formula  space group  system  theory  remark  result
La3GaBr3  Pm-3m, #221  crystal structure from r2SCAN  HSE06 + Boltzmann transport with a constant relaxation time  the same calculation in r2SCAN missed its lab check on Hall coefficients for a constant mean free path; without dispersion, so weakly bound layers or chains may lie too far apart  ordinary RH (295 K, B → 0) -2.41 ×10⁻¹⁰ m³/C
Li2BaMg2Si2  R-3m, #166  crystal structure from r2SCAN  PBEsol + Boltzmann transport with a constant mean free path  the same calculation in r2SCAN missed its lab check; it has a gap, or nearly one, in some functional, so may be no metal  low-field ordinary Hall constant at 295 K for a field applied along the a direction (positive if hole-like) -30.5 ×10⁻¹⁰ m³/C; ordinary Hall coefficient R0 in the low-field limit (T = 295 K, H ∥ c, negative for electrons) 20.9 ×10⁻¹⁰ m³/C; orientationally averaged weak-field ordinary Hall coefficient at 295 K -13.4 ×10⁻¹⁰ m³/C
YPtAs  P63/mmc  r2SCAN structure  LAK + Boltzmann transport with a constant relaxation time  the same calculation in r2SCAN missed its lab check on Hall coefficients for a constant mean free path; so anisotropic that a polycrystal's value can lie far from the mean  low-field ordinary Hall constant at 295 K for a field applied along the a direction (positive if hole-like) -2.98 ×10⁻¹⁰ m³/C; ordinary Hall coefficient R0 in the low-field limit (T = 295 K, H ∥ c, negative for electrons) 31.5 ×10⁻¹⁰ m³/C; orientationally averaged weak-field ordinary Hall coefficient at 295 K 8.51 ×10⁻¹⁰ m³/C
hcp Cd  -  -  r2SCAN + Boltzmann transport with electron-phonon scattering  this method missed its lab check on Hall coefficients for a constant mean free path; the phonons aren't converged  low-field ordinary Hall constant at 295 K for a field applied along the a direction (positive if hole-like) 0.374 ×10⁻¹⁰ m³/C; ordinary Hall coefficient R0 in the low-field limit (T = 295 K, H ∥ c, negative for electrons) 1.42 ×10⁻¹⁰ m³/C; orientationally averaged weak-field ordinary Hall coefficient at 295 K 0.722 ×10⁻¹⁰ m³/C; lattice-scattering-limited Hall mobility at 295 K based on averages over directions 5.4 cm2/V·s
CaPtSi  P213, #198  crystal structure from r2SCAN  LAK + Boltzmann transport with a constant mean free path  the same calculation in r2SCAN missed its lab check  ordinary RH (295 K, B → 0) 9.44 ×10⁻¹⁰ m³/C
D022-TiGa3  I4/mmm  r2SCAN structure  HSE06 + Boltzmann transport with a constant mean free path  the same calculation in r2SCAN missed its lab check; a component's sign depends on the scattering that is assumed  low-field ordinary Hall constant at 295 K for a field applied along the a direction (positive if hole-like) 2.01 ×10⁻¹⁰ m³/C; ordinary Hall coefficient R0 in the low-field limit (T = 295 K, H ∥ c, negative for electrons) 2.67 ×10⁻¹⁰ m³/C; orientationally averaged weak-field ordinary Hall coefficient at 295 K 2.23 ×10⁻¹⁰ m³/C
TaSiAs  P4/nmm, #129  crystal structure from r2SCAN  r2SCAN + spin-orbit coupling + Boltzmann transport with a constant mean free path  the same calculation in r2SCAN missed its lab check; the mean Hall coefficient's sign depends on the scattering that is assumed  low-field ordinary Hall constant at 295 K for a field applied along the a direction (positive if hole-like) -4.55 ×10⁻¹⁰ m³/C; ordinary Hall coefficient R0 in the low-field limit (T = 295 K, H ∥ c, negative for electrons) 14.8 ×10⁻¹⁰ m³/C; orientationally averaged weak-field ordinary Hall coefficient at 295 K 1.89 ×10⁻¹⁰ m³/C
La3HfSb5  P63/mcm, #193  crystal structure from r2SCAN  PBEsol + Boltzmann transport with a constant mean free path  the same calculation in r2SCAN missed its lab check; without dispersion, so weakly bound layers or chains may lie too far apart; may not be converged; so anisotropic that a polycrystal's value can lie far from the mean  low-field ordinary Hall constant at 295 K for a field applied along the a direction (positive if hole-like) 13.9 ×10⁻¹⁰ m³/C; ordinary Hall coefficient R0 in the low-field limit (T = 295 K, H ∥ c, negative for electrons) -21.5 ×10⁻¹⁰ m³/C; orientationally averaged weak-field ordinary Hall coefficient at 295 K 2.12 ×10⁻¹⁰ m³/C
LuPd2Sn  Fm-3m, #225  crystal structure from r2SCAN  r2SCAN + Boltzmann transport with a constant relaxation time  this method missed its lab check on Hall coefficients for a constant mean free path  ordinary RH (295 K, B → 0) 3.39 ×10⁻¹⁰ m³/C
LuPt  Pnma, #62  r2SCAN-relaxed structure, b < c < a  r2SCAN + Boltzmann transport with a constant mean free path  this method missed its lab check; a component's sign depends on the scattering that is assumed; the bands' parts of the mean Hall coefficient nearly cancel, so unequal scattering could change even its sign  low-field ordinary Hall constant at 295 K for a field applied along the a direction (positive if hole-like) -1.08 ×10⁻¹⁰ m³/C; ordinary RH (B ∥ b, B → 0, 295 K) 0.222 ×10⁻¹⁰ m³/C; ordinary Hall coefficient R0 in the low-field limit (T = 295 K, H ∥ c, negative for electrons) 1.19 ×10⁻¹⁰ m³/C; orientationally averaged weak-field ordinary Hall coefficient at 295 K 0.110 ×10⁻¹⁰ m³/C
LaMgGa  P-62m, #189  crystal structure from r2SCAN  HSE06 + Boltzmann transport with a constant mean free path  the same calculation in r2SCAN missed its lab check; its Fermi surface is small, so slight doping could change this greatly; so anisotropic that a polycrystal's value can lie far from the mean  low-field ordinary Hall constant at 295 K for a field applied along the a direction (positive if hole-like) -151 ×10⁻¹⁰ m³/C; ordinary Hall coefficient R0 in the low-field limit (T = 295 K, H ∥ c, negative for electrons) 205 ×10⁻¹⁰ m³/C; orientationally averaged weak-field ordinary Hall coefficient at 295 K -32.6 ×10⁻¹⁰ m³/C
Ca3Al2Ge2  Immm, #71  crystal structure from r²SCAN, cell edges a, b, c in order of increasing length  PBEsol + Boltzmann transport with a constant relaxation time  the same calculation in r2SCAN missed its lab check on Hall coefficients for a constant mean free path; a component's sign depends on the scattering that is assumed; so anisotropic that a polycrystal's value can lie far from the mean  low-field ordinary Hall constant at 295 K for a field applied along the a direction (positive if hole-like) 2.71 ×10⁻¹⁰ m³/C; ordinary RH (B ∥ b, B → 0, 295 K) -1.64 ×10⁻¹⁰ m³/C; ordinary Hall coefficient R0 in the low-field limit (T = 295 K, H ∥ c, negative for electrons) 4.71 ×10⁻¹⁰ m³/C; orientationally averaged weak-field ordinary Hall coefficient at 295 K 1.93 ×10⁻¹⁰ m³/C
Ba3Pb5  Cmcm, #63  geometry optimized at the r²SCAN level, axis convention b < a < c  r2SCAN + Boltzmann transport with a constant relaxation time  this method missed its lab check on Hall coefficients for a constant mean free path  low-field ordinary Hall constant at 295 K for a field applied along the a direction (positive if hole-like) 7.30 ×10⁻¹⁰ m³/C; ordinary RH (B ∥ b, B → 0, 295 K) 11.8 ×10⁻¹⁰ m³/C; ordinary Hall coefficient R0 in the low-field limit (T = 295 K, H ∥ c, negative for electrons) -2.28 ×10⁻¹⁰ m³/C; orientationally averaged weak-field ordinary Hall coefficient at 295 K 5.61 ×10⁻¹⁰ m³/C
Sc6Pb5  Ibam, #72  after r2SCAN structural relaxation, unit cell with c < a < b  r2SCAN + Boltzmann transport with a constant relaxation time  this method missed its lab check on Hall coefficients for a constant mean free path; a component's sign depends on the scattering that is assumed  low-field ordinary Hall constant at 295 K for a field applied along the a direction (positive if hole-like) 16.4 ×10⁻¹⁰ m³/C; ordinary RH (B ∥ b, B → 0, 295 K) 14.6 ×10⁻¹⁰ m³/C; ordinary Hall coefficient R0 in the low-field limit (T = 295 K, H ∥ c, negative for electrons) -0.300 ×10⁻¹⁰ m³/C; orientationally averaged weak-field ordinary Hall coefficient at 295 K 10.2 ×10⁻¹⁰ m³/C
AuPb3  I-42m, #121  crystal structure from r2SCAN  PBEsol + Boltzmann transport with a constant relaxation time  the same calculation in r2SCAN missed its lab check on Hall coefficients for a constant mean free path; a component's sign depends on the scattering that is assumed  low-field ordinary Hall constant at 295 K for a field applied along the a direction (positive if hole-like) 2.65 ×10⁻¹⁰ m³/C; ordinary Hall coefficient R0 in the low-field limit (T = 295 K, H ∥ c, negative for electrons) 2.46 ×10⁻¹⁰ m³/C; orientationally averaged weak-field ordinary Hall coefficient at 295 K 2.58 ×10⁻¹⁰ m³/C
AlB2-type ZrB2  -  crystal structure from r2SCAN  r2SCAN + Boltzmann transport with a constant mean free path  this method missed its lab check  low-field ordinary Hall constant at 295 K for a field applied along the a direction (positive if hole-like) -19.2 ×10⁻¹⁰ m³/C; ordinary Hall coefficient R0 in the low-field limit (T = 295 K, H ∥ c, negative for electrons) -12.2 ×10⁻¹⁰ m³/C; orientationally averaged weak-field ordinary Hall coefficient at 295 K -16.8 ×10⁻¹⁰ m³/C
CaPtIn2  Cmcm, #63  r2SCAN-relaxed structure, a < c < b  PBEsol + Boltzmann transport with a constant relaxation time  the same calculation in r2SCAN missed its lab check on Hall coefficients for a constant mean free path  low-field ordinary Hall constant at 295 K for a field applied along the a direction (positive if hole-like) -0.923 ×10⁻¹⁰ m³/C; ordinary RH (B ∥ b, B → 0, 295 K) 1.80 ×10⁻¹⁰ m³/C; ordinary Hall coefficient R0 in the low-field limit (T = 295 K, H ∥ c, negative for electrons) -0.149 ×10⁻¹⁰ m³/C; orientationally averaged weak-field ordinary Hall coefficient at 295 K 0.243 ×10⁻¹⁰ m³/C
ZrMoGe  Pnma, #62  geometry optimized at the r²SCAN level, axis convention b < a < c  r2SCAN + spin-orbit coupling + Boltzmann transport with a constant mean free path  the same calculation in r2SCAN missed its lab check; a component's sign depends on the scattering that is assumed  low-field ordinary Hall constant at 295 K for a field applied along the a direction (positive if hole-like) 1.55 ×10⁻¹⁰ m³/C; ordinary RH (B ∥ b, B → 0, 295 K) -3.04 ×10⁻¹⁰ m³/C; ordinary Hall coefficient R0 in the low-field limit (T = 295 K, H ∥ c, negative for electrons) -0.954 ×10⁻¹⁰ m³/C; orientationally averaged weak-field ordinary Hall coefficient at 295 K -0.816 ×10⁻¹⁰ m³/C
C40 NbSi2  P6222, #180  -  r2SCAN + Boltzmann transport with electron-phonon scattering  this method missed its lab check on Hall coefficients for a constant mean free path  low-field ordinary Hall constant at 295 K for a field applied along the a direction (positive if hole-like) -2.73 ×10⁻¹⁰ m³/C; ordinary Hall coefficient R0 in the low-field limit (T = 295 K, H ∥ c, negative for electrons) 3.78 ×10⁻¹⁰ m³/C; orientationally averaged weak-field ordinary Hall coefficient at 295 K -0.555 ×10⁻¹⁰ m³/C; lattice-scattering-limited Hall mobility at 295 K based on averages over directions 1.8 cm2/V·s
YPb2  Cmcm  r2SCAN structure, axes c < a < b  r2SCAN + spin-orbit coupling + Boltzmann transport with a constant mean free path  the same calculation in r2SCAN missed its lab check; a component's sign depends on the scattering that is assumed  low-field ordinary Hall constant at 295 K for a field applied along the a direction (positive if hole-like) 0.453 ×10⁻¹⁰ m³/C; ordinary RH (B ∥ b, B → 0, 295 K) 0.866 ×10⁻¹⁰ m³/C; ordinary Hall coefficient R0 in the low-field limit (T = 295 K, H ∥ c, negative for electrons) 0.447 ×10⁻¹⁰ m³/C; orientationally averaged weak-field ordinary Hall coefficient at 295 K 0.589 ×10⁻¹⁰ m³/C
MgNi3B2  P6422, #181  crystal structure from r2SCAN  HSE06 + Boltzmann transport with a constant relaxation time  the same calculation in r2SCAN missed its lab check on Hall coefficients for a constant mean free path; so anisotropic that a polycrystal's value can lie far from the mean  low-field ordinary Hall constant at 295 K for a field applied along the a direction (positive if hole-like) 29.8 ×10⁻¹⁰ m³/C; ordinary Hall coefficient R0 in the low-field limit (T = 295 K, H ∥ c, negative for electrons) -9.72 ×10⁻¹⁰ m³/C; orientationally averaged weak-field ordinary Hall coefficient at 295 K 16.7 ×10⁻¹⁰ m³/C
Lu2ReC2  Pnma, #62  geometry optimized at the r²SCAN level, axis convention b < a < c  PBEsol + Boltzmann transport with a constant relaxation time  the same calculation in r2SCAN missed its lab check on Hall coefficients for a constant mean free path  low-field ordinary Hall constant at 295 K for a field applied along the a direction (positive if hole-like) -6.66 ×10⁻¹⁰ m³/C; ordinary RH (B ∥ b, B → 0, 295 K) 12.3 ×10⁻¹⁰ m³/C; ordinary Hall coefficient R0 in the low-field limit (T = 295 K, H ∥ c, negative for electrons) -6.30 ×10⁻¹⁰ m³/C; orientationally averaged weak-field ordinary Hall coefficient at 295 K -0.221 ×10⁻¹⁰ m³/C
NbPd2  Immm  r2SCAN structure, axes a < b < c  r2SCAN + spin-orbit coupling + Boltzmann transport with a constant relaxation time  the same calculation in r2SCAN missed its lab check on Hall coefficients for a constant mean free path; the mean Hall coefficient's sign depends on the scattering that is assumed; so anisotropic that a polycrystal's value can lie far from the mean  low-field ordinary Hall constant at 295 K for a field applied along the a direction (positive if hole-like) 0.060 ×10⁻¹⁰ m³/C; ordinary RH (B ∥ b, B → 0, 295 K) -1.32 ×10⁻¹⁰ m³/C; ordinary Hall coefficient R0 in the low-field limit (T = 295 K, H ∥ c, negative for electrons) 0.456 ×10⁻¹⁰ m³/C; orientationally averaged weak-field ordinary Hall coefficient at 295 K -0.268 ×10⁻¹⁰ m³/C
MnP-type RhGe  -  geometry optimized at the r²SCAN level, axis convention b < a < c  HSE06 + Boltzmann transport with a constant mean free path  the same calculation in r2SCAN missed its lab check; a component's sign depends on the scattering that is assumed; so anisotropic that a polycrystal's value can lie far from the mean  low-field ordinary Hall constant at 295 K for a field applied along the a direction (positive if hole-like) 3.98 ×10⁻¹⁰ m³/C; ordinary RH (B ∥ b, B → 0, 295 K) -1.01 ×10⁻¹⁰ m³/C; ordinary Hall coefficient R0 in the low-field limit (T = 295 K, H ∥ c, negative for electrons) 4.72 ×10⁻¹⁰ m³/C; orientationally averaged weak-field ordinary Hall coefficient at 295 K 2.56 ×10⁻¹⁰ m³/C